Simulation summary

| formula | space group | system | method | result |
|---|---|---|---|---|
| KZnB3O6 | P-1 | - | r²SCAN | vibrational free energy F_vib at T = 50 K 106 meV per atom; vibrational free energy F_vib at T = 100 K 104 meV per atom; vibrational free energy F_vib at T = 200 K 96 meV per atom; vibrational free energy F_vib at T = 298 K 82 meV per atom; vibrational free energy F_vib at T = 600 K 11 meV per atom; vibrational free energy F_vib at T = 1000 K -133 meV per atom |
| YNiO3 | Pnma | - | r²SCAN | mean atomic volume 10.5 Å³/atom |
| monoclinic TiSnF6 | #15 | - | HSE06 | electronic dielectric constant 2.82; refractive index n 1.68; optical anisotropy Δn 0.053; electronic zero-frequency reflectivity R(0) 0.064; electronic polarizability α_e 10.6 Å³ per formula unit |
| AlSbO4 | Cmmm | - | r²SCAN | RMS atomic displacement (Al, a axis, 298 K) 0.058 angstrom; rms displacement of Al along the b axis at 298 K 0.059 angstrom; rms displacement of Al along c at 298 K 0.055 angstrom; RMS atomic displacement (Sb, a axis, 298 K) 0.046 angstrom; rms displacement of Sb along the b axis at 298 K 0.055 angstrom; rms displacement of Sb along c at 298 K 0.041 angstrom |
| rhombohedral ScAl(BO3)2 | #148 | - | r²SCAN | c_V(298 K) 0.776 J/(g K) |
| triclinic GaPSe3S | #1 | - | r²SCAN and r²SCAN+rVV10 | ε_s 9.1 |
| monoclinic GeIrSe | #4 | 300 K | r²SCAN | lattice thermal conductivity (κ_l) along [100] 17 W/mK; lattice thermal conductivity along the b axis 18 W/mK; κ_L,c 18 W/mK |
| monoclinic CaZrSi2O7 | #5 | electrons | r²SCAN + spin-orbit coupling | thermopower at 900 K for a doping level of 1e+18 cm⁻³ -806 uV/K; thermopower at 900 K for a doping level of 1e+19 cm⁻³ -608 uV/K; thermopower at 900 K for a doping level of 1e+20 cm⁻³ -410 uV/K; thermopower at 900 K for a doping level of 1e+21 cm⁻³ -214 uV/K |
| Cu4TiS4 | I-42m | holes | r²SCAN + spin-orbit coupling | thermopower at 600 K for a doping level of 1e+18 cm⁻³ 793 uV/K; thermopower at 600 K for a doping level of 1e+19 cm⁻³ 595 uV/K; thermopower at 600 K for a doping level of 1e+20 cm⁻³ 397 uV/K; thermopower at 600 K for a doping level of 1e+21 cm⁻³ 208 uV/K |
| InSb3F18 | P-3c1 | - | r²SCAN+rVV10 | vibrational free energy F_vib at T = 50 K 57 meV per atom; vibrational free energy F_vib at T = 100 K 54 meV per atom; vibrational free energy F_vib at T = 200 K 40 meV per atom; vibrational free energy F_vib at T = 298 K 19 meV per atom; vibrational free energy F_vib at T = 600 K -86 meV per atom; vibrational free energy F_vib at T = 1000 K -281 meV per atom |
| orthorhombic Sm2US5 | #62 | - | r²SCAN | vibrational free energy F_vib at T = 50 K 33 meV per atom; vibrational free energy F_vib at T = 100 K 29 meV per atom; vibrational free energy F_vib at T = 200 K 11 meV per atom; vibrational free energy F_vib at T = 298 K -18 meV per atom; vibrational free energy F_vib at T = 600 K -148 meV per atom; vibrational free energy F_vib at T = 1000 K -381 meV per atom |
| V2O5 | Pnma | electrons | r²SCAN + spin-orbit coupling | peak relaxation-time-normalized power factor at 300 K 9.3 ×10¹⁰ W/(m K² s); peak relaxation-time-normalized power factor at 600 K 16 ×10¹⁰ W/(m K² s); peak relaxation-time-normalized power factor at 900 K 17 ×10¹⁰ W/(m K² s) |